Calculated properties

clean Ru(0001), band of the W-C stretch of C bonded to O, two Ru and W (mixed with the W-C stretch of C bonded to O and W; one mode per cell) at the reacting site after the step W(CO)5* → W(CO)4* + CO* (earlier: W(CO)6 dissociates at its bond to CO), 1.0 nm² cell by rev-vdW-DF2 (remark: not checked against measurements; the product may have lower forms) -> out-of-plane IR intensity per cell 1.6 km/mol
Mn_4 cluster on the clean wurtzite ZnO(10-10) surface, lowest flat-lying form by r2SCAN+rVV10 (remark: the flat form isn't level) -> minimum intra-cluster Mn-Mn bond length 2.55 Å, shortest distance to a surface O atom 1.94 Å, net Bader charge of the cluster 1.87 e, Hirshfeld-partitioned net spin moment on the supported cluster 0.2 Bohr magnetons, E_adh (vs. isolated cluster at its as-adsorbed geometry, positive if bound) 7.48 eV
layered hexagonal (held flat) Al0.75Sc0.25N with Mg on 8.33% of the cation sites and Si on 8.33% of the cation sites, stress-free, one quasi-random Al28Sc12Si4Mg4N48 cell by DFT (LDA) (remark: not checked against measurements) -> ΔE relative to wurtzite 74.9 meV per formula unit
a-HfO2 (6.7 F/nm²), surface Hf atom (bonded to 5 F and O, and to N of the adsorbate; 1.7 Å below the adsorbate-free surface's top heavy atom) beside intact adsorbed N2H4, coverage 0.84 per nm² by r2SCAN+rVV10 (remark: one small patch, and a learned potential made the glass; the surface is metastable, as it has a lower form; a bond of the surface opens) -> smallest bond length d(Hf–F) 1.91 Å, max. Hf-F bond distance 2.20 Å, bond distance R(Hf–O) 1.98 Å, r(Hf_surf–N_ads) 2.46 Å
cubic diamond (C), oxygen-oxygen pair (OC–OC), charge -1, Cs but nearly C2h symmetry, atom: the defect's O with the shorter distance to its nearest C, with 2 C as neighbours by DFT-r2SCAN -> largest eigenvalue of the on-site force-constant matrix (all other atoms held fixed) 50.9 eV/Å², middle eigenvalue of the on-site force-constant matrix with all other atoms held fixed 34.6 eV/Å², on-site force constant along the softest direction (all other atoms fixed) 9.51 eV/Å²
gaseous Ir(iPr-amd)(CO), name: carbonyl(N,N'-diisopropylacetamidinato)iridium by G0W0@ωB97X-D3(BJ)//ωB97X-D3(BJ) (remark: not checked against measurements) -> ionisation energy of occupied level 1, counted from the highest, degenerate levels grouped 6.9 eV, ionisation energy of occupied level 2, counted from the highest, degenerate levels grouped 7.0 eV, ionisation energy of occupied level 3, counted from the highest, degenerate levels grouped 7.8 eV, ionisation energy of occupied level 4, counted from the highest, degenerate levels grouped 8.9 eV, ionisation energy of occupied level 5, counted from the highest, degenerate levels grouped 9.0 eV, ionisation energy of occupied level 6, counted from the highest, degenerate levels grouped 10.6 eV
MgAl2O4 spinel (Fd-3m, #227), interstitial zinc (Zn_i) by DD-RSH-CAM -> nearest-neighbour distance d_NN of Zn (neighbour: O), charge +2 1.86 Å, nearest-neighbour distance d_NN of Zn (neighbour: O), charge 0 1.87 Å, nearest-neighbour distance d_NN of Zn (neighbour: O), charge -2 2.02 Å
glassy CaMgSi2O6, reaction Mg-O + NH3 → Mg-NH2 + H-O of one molecule with one Mg-O bond, at one 1.97 Å bond picked for a low product, with the attacked Mg bonded to 4 O, and the leaving O to 1 Si and 2 Mg at angles of 112° and 125° to the bond by rev-vdW-DF2 on r2SCAN+rVV10 geometries (remark: not checked against measurements; a learned potential made the glass; other bonds change too; the search is unsure in glasses with a metal) -> insertion energy of the intact molecule from the gas phase to a site beside the bond in the empty glass -0.27 eV
α-quartz SiO2(0001) with 9.7 geminal silanols per nm², etch step (*O)2SiF(OH) + HF(g) + NH3(g) → (*O)SiF2(OH) + *OH + NH3(g) (HF breaking the Si-O back bond, with NH3 as the proton's relay), 1.44 nm² cell by transition-state theory on ωB97M-V//r2SCAN+rVV10 (remark: r2SCAN+rVV10 missed its lab check on barriers) -> base-10 logarithm of the forward rate constant in s⁻¹ at 25 °C, with the adsorbed state as the initial state -5.8, base-10 logarithm of the forward rate constant in s⁻¹ at 250 °C, with the adsorbed state as the initial state 2.1, base-10 logarithm of the forward rate constant in s⁻¹ at 600 °C, with the adsorbed state as the initial state 6.3
Mo(N(CH3)2)4 adsorbed on Mo(321) precovered with 6.6 CO per nm², 1.67 nm² cell by optB88-vdW//rev-vdW-DF2 (remark: the same calculation in rev-vdW-DF2 missed its lab check on clean surfaces; the layer rearranges into a higher form than its reference, and a lower one may exist; an adsorbed state may be short-lived) -> change in adsorption energy relative to the clean surface (positive = weaker binding) 1.11 eV
clean Si-Co-Si trilayer-terminated CoSi2(111), Cl atom (bonded to W, and to Si of the surface; one of 2 alike) of intact adsorbed WOCl4, coverage 0.91 per nm² by RPBE ΔSCF on r2SCAN+rVV10 geometries (remark: its lab check passed, but had no case like this; partly dissociated, with a bond stretched by over 18%; at best metastable, as a reacted form is lower) -> Cl 2p3/2 binding energy (referenced to the Fermi level, calibrated to one measured line) 198.74 eV
the reaction CH3CC* → CH2CC* + H* on Hf/N-terminated HfN(100) by rev-vdW-DF2 -> d(C–H) at the transition state for the bond being cleaved 1.54 Å, imaginary frequency of the transition state (magnitude, rigid slab) 891 cm⁻¹, q_Bader(ads) at the TS -1.23 e, zero-point energy correction to the forward activation energy -0.14 eV
Ga vacancy near the HfO2/GaN(0001) interface, 3.5 Å into the GaN from interface 1, the Ga face, (0001), of GaN against HfO2, at a site bonded to 4 N by DFT-HSE06 (remark: one site in one model; this method missed its lab check) -> one third of the trace of the 14N hyperfine tensor A, atom with the most spin, charge state -2 37.0 MHz
the reaction CHCCCHO* + O* → CHCCCO* + OH* on Ir(100) by rev-vdW-DF2 (remark: not checked against measurements) -> reaction energy E_rxn, non-interacting separate adsorbates -0.20 eV
the transition state of the gas-phase insertion B(CH3)3 + GeH2 → CH3B(CH3)GeH2CH3, singlet path, step 2 of 2 by ωB97X-D3(BJ) -> imaginary-mode wavenumber (magnitude) 97 cm⁻¹, net Hirshfeld charge on the first reactant moiety -0.15 e
the aqueous equilibrium [WO2(C3H3O4)2(H2O)] ⇌ [WO2(C3H3O4)2(OH)]⁻ + H⁺, ligand, in any protonation state: malonate by ωB97M-V/SMD//B3LYP-D4 with 12 explicit outer waters (remark: this method missed its lab check; the method's mean absolute error on like measurements is 1.6 log units; a species often fell apart among outer waters) -> −log₁₀ K_a (T = 25 °C) 1.3, standard Gibbs energy of reaction (Δ_rG°) at 25 °C 7.4 kJ mol⁻¹
an adlayer of NH2 on Al/Cu-terminated η2-CuAl(001) (axes b < c < a), 1.23 nm² cell by rev-vdW-DF2 (remark: not checked against measurements; at best metastable in rev-vdW-DF2; may be far too high, as forms that rebuild the surface were set aside) -> mean formation energy per adsorbate at 12.2 per nm², against NH3(g) and H2(g) -0.46 eV
AlInSSe2 monolayer (α-In2Se3 type, Se-Al-S-In-Se bottom to top), relaxed from a polar start, fourfold metal below and sixfold above by r2SCAN+rVV10 (remark: not checked against measurements) -> absolute Γ-point VBM position (referenced to the vacuum above) -6.467 eV, E_C(Γ) − E_vac,top -4.814 eV
amorphous ternary oxide containing indium and gallium in a mole ratio of 1 to 1, O atom (bonded to 2 In and 1 Ga; 3.53 Å from the defect) at interstitial H (charge -1; as a hydroxyl; nearest metals Ga at 2.4 Å, In at 2.5 Å, In at 2.6 Å, Ga at 2.6 Å and Ga at 2.8 Å) by DFT-r2SCAN (remark: not checked against measurements; a learned potential made the glass; it may ionize in a larger cell; metals trap two of the electrons, and in HSE06 such forms are almost never as stable as charge +1; includes a lasting rearrangement of the glass; without the cell's charged background, about 0.2 eV higher per unit of positive charge; with the core hole its sign may differ) -> O 1s XPS binding energy shift (initial-state approximation) referenced to the mean of all O sites in the defect-free film -0.52 eV, ΔE_B(O 1s, initial state) with respect to the same site in the defect-free cell 0.04 eV
surface step Nb(CH3)3Cl2* + H* → Nb(CH3)2Cl2* + CH4* on the Si-terminated NbSi2(10-12) surface carrying 9.8 preadsorbed H per nm², 1.53 nm² cell by r2SCAN+rVV10//rev-vdW-DF2 (remark: the same calculation in rev-vdW-DF2 missed its lab check on clean surfaces' barriers; the layer rearranges into a higher form than its reference, and a lower one may exist) -> activation energy relative to the separately adsorbed reactants 0.47 eV, ΔΔE_TS (covered − clean, each vs. gas phase) 0.64 eV
polar orthorhombic Hf0.5Zr0.5O2 (space group Pca2_1) with 6.25% of the cations replaced by Al and 6.25% by Ta, clamped to the polar phase's (001) plane at +2% biaxial strain, in its own lowest orientation, one quasi-random Hf14Zr14Al2Ta2O64 cell by r2SCAN+rVV10 -> effective number of nearest neighbors of Ta 6.1, mean bond distance of Ta to its bonded neighbours 2.022 Å, effective number of nearest neighbors of O 3.2, mean bond distance of O to its bonded neighbours 2.111 Å
B-O hydrolysis step in the dissolution of borosilicate glass by liquid water (cluster model B(OH)2-OSi(OH)3), 4 further explicit waters, in pure water, associative path by ωB97M-V/SMD//B3LYP-D4 (remark: this method missed its lab check) -> electronic energy ΔE of the prereaction complex referenced to the free reactants -56.3 kJ mol⁻¹, ΔE‡_el (separated reactants → TS1, B-O bond formation) -31.9 kJ mol⁻¹, E_el(INT1, adduct) − E_el(separated reactants) -45.7 kJ mol⁻¹, ΔE_elec of the H-transfer transition state TS2 vs. separated reactants -22.7 kJ mol⁻¹, relative electronic energy of the second intermediate (adduct, separated reactants set to zero) -22.5 kJ mol⁻¹, apparent electronic barrier of the third transition state from the separated reactants, B-O breaks and 2 H transfers -5.3 kJ mol⁻¹
cubic titanium nitride (TiN) (Fm-3m, #225), in shear on (111) along [1-10], other stresses relaxed by DFT-r2SCAN -> change in volume when sheared to 1.4% strain 0.0 %, change in volume when sheared to 3.5% strain 0.1 %, change in volume when sheared to 7% strain 0.4 %, change in volume when sheared to 10.5% strain 1.0 %, change in volume when sheared to 14% strain 1.7 %, change in volume when sheared to 17.5% strain 2.6 %
a shorted capacitor of wurtzite ZnO (0001) between Ni(111) electrodes, 8 cation planes thick, fcc Ni strained to fit the film, abrupt single-domain model by RPBE on r2SCAN+rVV10 geometries (remark: the same calculation in HSE06 missed its lab check; a band edge is near the Fermi level in r2SCAN+rVV10, so carriers may spill into the film) -> Φ_n (P pointing away from the interface) -0.54 eV, n-type Schottky barrier with polarisation pointing towards the interface 0.18 eV, E_F − E_V at the interface that the polarisation points away from 1.45 eV, hole barrier height for polarization directed toward the interface 0.73 eV
amorphous mixed oxide of indium, gallium and zinc in the atomic proportions 1:2:1, Ga atom (neighbours O at 1.85, 1.96, 1.97 and 2.19 Å; H at 1.60 Å; nearest metal Ga at 3.04 Å; 1.6 Å from the defect) at interstitial H (charge -1; as H on metal; nearest metals Ga at 1.6 Å, Zn at 2.1 Å, In at 2.8 Å, Zn at 3.0 Å and Zn at 3.2 Å) by LAK ΔSCF on r2SCAN geometries (remark: not checked against measurements; a learned potential made the glass; usually not the lowest form at this charge; without the cell's charged background, about 0.2 eV higher per unit of positive charge) -> Ga 2p chemical shift in binding energy, referenced to the average of all Ga sites in the defect-free film -0.29 eV
bare Ge(100), with buckled dimers (p(2×2)), Si atom (in Cl5Si2; bonded to 2 Cl and Si, and to Ge of the surface) of reacted Si2Cl6 (split into Cl5Si2 (on Ge) and Cl (on Ge)), coverage 0.78 per nm² by PBEsol ΔSCF on r2SCAN+rVV10 geometries (remark: not checked against measurements; other products may be lower) -> Si 2p3/2 binding energy minus that of Si bonded to 3 Cl and Si in gaseous Si2Cl6 -2.76 eV
Si, zinc-lithium pair (Zn_Si–Li_i), charge 0, spin 1/2, about C1 symmetry, nucleus: Si with 3 Si at 2.33 to 2.37 Å, 1 Zn at 2.45 Å and 1 Li at 2.65 Å, 3.85 Å from the atom with the most spin by DFT-HSE06 (remark: probably depends on the cell's size; the isotropic part lacks core polarization) -> ²⁹Si Fermi contact term -39.6 MHz, anisotropic ²⁹Si hyperfine constant b (A∥ = a + 2b) -14.2 MHz
bare C54-TiSi2(001), surface Ti atom (bonded to H and 8 Si, and to C and Si of the adsorbate; level with the adsorbate-free surface's top heavy atom) beside reacted SiMe3(OMe) (split into C3H9Si (on Si and Ti) and CH3O (on Ti)), coverage 0.64 per nm² by r2SCAN ΔSCF on r2SCAN+rVV10 geometries (remark: its lab check passed, but had no case like this; the thin slab distorts; the surface is metastable, as it has a lower form; its calibration, in a metal, may not carry over; other products may be lower) -> Ti 2p3/2 binding energy (referenced to the Fermi level, calibrated to one measured line) 453.84 eV
Si2H6 adsorbed on fluorinated bixbyite Y2O3(111), with 3.1 bridging F per nm², coverage 0.52 per nm², intact by r2SCAN+rVV10 -> deformation energy of the surface 0.37 eV, ΔE_def of the adsorbate 1.18 eV, interaction energy between the distorted adsorbate and distorted surface -2.32 eV, non-local dispersion part of the adsorption energy -0.33 eV
short-circuited VN(001)/PbZr0.5Ti0.5O3(001)/VN(001) heterostructure with PbZr0.5Ti0.5O3 in the tetragonal P4mm phase, 17 cation planes thick, ending in PbO, ordered alloy, rock-salt VN strained to fit the film, abrupt single-domain model, planes counted from the interface that the polarization points away from by r2SCAN+rVV10 (remark: not checked against measurements) -> average atoms-in-molecules (AIM) charge per cation in cation layer 13 1.40 e, average atoms-in-molecules (AIM) charge per cation in cation layer 14 2.45 e, average atoms-in-molecules (AIM) charge per cation in cation layer 15 1.39 e, average atoms-in-molecules (AIM) charge per cation in cation layer 16 2.45 e, average atoms-in-molecules (AIM) charge per cation in cation layer 17 0.88 e
aluminum nitride (AlN), lithium-yttrium pair (LiAl–YAl), charge -1, spin 1/2, about Cs symmetry, nucleus: N with 4 Al at 1.89 to 1.91 Å, 2.95 Å from the atom with the most spin, mean of 2 alike by DD-PBE0 on HSE06 geometries -> isotropic ¹⁴N hfcc 2.86 MHz, nitrogen-14 anisotropic hyperfine parameter (A∥ − a)/2 1.74 MHz, ¹⁴N NQCC -0.16 MHz, Voronoi spin population of the atom 0.029 electrons
an O vacancy near the interface of SiO2 on relaxed Si0.25Ge0.75(001), 0.1 Å into the Si0.25Ge0.75 from interface 1, total charge 0, reaction: Si-Si + HF → Si-F + H-Si by DFT-r2SCAN (remark: one path at one site in one model; an end point may not be fully relaxed; not checked against measurements) -> E_TS − E(site⁰) − E(HF, gas) 1.55 eV